Calculated properties

Formula, Symmetry, Theory, Result
Ti3Au4, I4/mmm, r2SCAN meta-GGA, saturation magnetic polarisation J_s 0.063 T; degree of spin polarisation at the Fermi energy 3 %
AsS5Sc7, Cmcm, r2SCAN meta-GGA, saturation magnetic polarisation J_s 0.032 T; degree of spin polarisation at the Fermi energy 1 %
CrO8VY2, F222, r2SCAN+U, saturation magnetic polarisation J_s 0.073 T
ScCo4Zn8, I4/mmm, r2SCAN meta-GGA, saturation magnetic polarisation J_s 0.38 T; degree of spin polarisation at the Fermi energy 6 %